First-principles data

## Sn₂TaNbS₄ (P6̄m2)
r2SCAN results
spectral reflectance R(λ) at 450 nm: 40 %
spectral reflectance R(λ) at 550 nm: 38 %
spectral reflectance R(λ) at 633 nm: 45 %
spectral reflectance R(λ) at 650 nm: 48 %

## Ta5B2P (I4/mcm)
r2SCAN results
spectral reflectance R(λ) at 450 nm: 48 %
spectral reflectance R(λ) at 550 nm: 52 %
spectral reflectance R(λ) at 633 nm: 53 %
spectral reflectance R(λ) at 650 nm: 53 %

## Ca₂LaY (P4mm)
r2SCAN results
spectral reflectance R(λ) at 450 nm: 62 %
spectral reflectance R(λ) at 550 nm: 63 %
spectral reflectance R(λ) at 633 nm: 61 %
spectral reflectance R(λ) at 650 nm: 61 %

## TaNiIrZn (F-43m)
r2SCAN results
spectral reflectance R(λ) at 450 nm: 50 %
spectral reflectance R(λ) at 550 nm: 48 %
spectral reflectance R(λ) at 633 nm: 50 %
spectral reflectance R(λ) at 650 nm: 50 %

## CuPdRhSe₄ (Imma)
r2SCAN results
spectral reflectance R(λ) at 450 nm: 52 %
spectral reflectance R(λ) at 550 nm: 48 %
spectral reflectance R(λ) at 633 nm: 46 %
spectral reflectance R(λ) at 650 nm: 46 %

## Sc4InSiN2 (P-6m2)
r2SCAN results
spectral reflectance R(λ) at 450 nm: 45 %
spectral reflectance R(λ) at 550 nm: 52 %
spectral reflectance R(λ) at 633 nm: 53 %
spectral reflectance R(λ) at 650 nm: 54 %

## Sr₄ZnGa (P4/mmm)
r2SCAN+rVV10 results
spectral reflectance R(λ) at 450 nm: 47 %
spectral reflectance R(λ) at 550 nm: 65 %
spectral reflectance R(λ) at 633 nm: 67 %
spectral reflectance R(λ) at 650 nm: 66 %

## GaSnSe3 (Cmc21)
r2SCAN+rVV10 results
spectral reflectance R(λ) at 450 nm: 32 %
spectral reflectance R(λ) at 550 nm: 32 %
spectral reflectance R(λ) at 633 nm: 34 %
spectral reflectance R(λ) at 650 nm: 34 %